Computed values

formula, case, method, remark, result
amorphous HfO2 with 6.7 OH per nm², "O atom (bonded to C and Hf, and to Hf of the surface; accepting an H bond from O; one of 3 alike) of intact adsorbed Hf(OMe)4, coverage 0.84 per nm²", HSE06 ΔSCF on r²SCAN+rVV10 geometries, "not checked against measurements; one small patch, and a learned potential made the glass", O 1s binding energy shift relative to O bonded to C and Hf in gas-phase Hf(OMe)4 -1.06 eV
gas-phase dissociative ionization e⁻ + Ru(MeCp)H → Ru(MeCp)⁺ + H + 2 e⁻, -, ωB97M-V//ωB97X-D3(BJ), not checked against measurements, thermochemical threshold at 0 K 8.76 eV
monoclinic P21/c Hf0.5Zr0.5O2 with 3.12% cation-site Ca doping and 1.56% of O sites vacant for charge compensation, "in-plane lattice fixed to the polar phase's (001) plane at +3% biaxial strain, most stable orientation of this phase, one Zr16Hf15CaO63 special quasirandom structure", r²SCAN+rVV10, -, unit-cell angle β 99.6 degrees; average volume per cation 35.38 Å3; mean biaxial stress (tension positive) 3.6 GPa
rutile TiO2 codoped with 1 Gd_Ti and 1 Ta_Ti per 8 f.u., "lowest-energy configuration found, relaxed to zero stress, space group P1, ideal rutile axes with a ≤ b, single domain at 0 K and constant strain", r²SCAN+rVV10 with PBEsol's Born charges and ε∞, "this method missed its lab check; the cell is polar, so this may be a frozen ferroelectric's response; undoped rutile TiO2 comes out much too soft", "b-axis large-signal dielectric constant κ for a ±1 MV/cm field swing 122; field-induced polarization at 1 MV/cm along the b axis, for the stiffer field polarity 9.58 μC cm⁻²; b-axis energy storage density (ESD) at 1 MV/cm in the stiffer sense 4.55 J/cm³; induced polarisation along the b axis at 1 MV/cm (softer polarity) 11.80 μC cm⁻²; volumetric capacitive energy density at 1 MV cm⁻¹ along b, for the field sign giving the larger induced polarization 6.20 J/cm³"
gas-phase dissociative electron attachment e⁻ + GaH(NMe2) → Ga(NMe2) + H⁻, -, PBE0-D3(BJ)//ωB97X-D3(BJ), not checked against measurements, thermochemical threshold at 0 K 0.72 eV
gaseous MgH(NHMe), name: hydrido(methylamido)magnesium, binary-encounter-Bethe (BEB) theory on Hartree-Fock orbitals with an ωB97M-V threshold, not checked against measurements, total ionization cross section at an incident electron energy of 70 eV 8.99 Å²; total ionization cross section at an incident electron energy of 100 eV 8.50 Å²; total ionization cross section at an incident electron energy of 200 eV 6.49 Å²; total ionization cross section at an incident electron energy of 500 eV 3.70 Å²; total ionization cross section at an incident electron energy of 1000 eV 2.21 Å²
gaseous Al(CF3)Cl2, name: dichloro(trifluoromethyl)aluminium, CCSD(T)//ωB97X-D3(BJ), not checked against measurements, electron affinity (vertical) 0.15 eV; adiabatic electron affinity EA_ad 1.65 eV; vertical detachment energy of the anion 2.83 eV
"bilayer ZrSe2 (antiparallel, midway between AbC AcB and AbC BaC)", "stacking order: bottom → top, anions: uppercase, applied field: D/ε0 out of plane, positive direction: up, geometry: fixed", rev-vdW-DF2, not checked against measurements, ΔE vs. AbC AcB stacking at D/ε_0 = 2 V/nm 14.23 meV per unit cell